DFT results

HSE06 gives N-decorated O vacancy near the interface of amorphous Al2O3 on amorphous InGaZnO4 (a-InGaZnO4 side of interface 2, d = 2.5 Å) (remark: one site in one model; a nearby site is lower; a lower state of another sort isn't counted; a lower structure may be missing; includes a wider rearrangement of the stack; an unsure charge correction; not checked against measurements) a binding energy (positive if bound) relative to a free N atom (Fermi level at the VBM of amorphous InGaZnO4) of 5.58 eV and a binding energy (positive if bound) relative to a free N atom (Fermi level at mid-gap of amorphous InGaZnO4) of 4.26 eV.
r2SCAN gives an O vacancy with added N near the interface of amorphous Al2O3 on amorphous InGaZn4O7 (0.2 Å into the amorphous Al2O3 from interface 1) (remark: one site in one model; not checked against measurements) a binding energy (positive if bound) relative to a free N atom (charge 0 before and after) of 5.00 eV.